Calculated properties

When the LiO(001) surface (Pnma, orthorhombic) (film 15.4 angstroms in thickness) is calculated with r²SCAN+rVV10, the IP is 4.15 eV.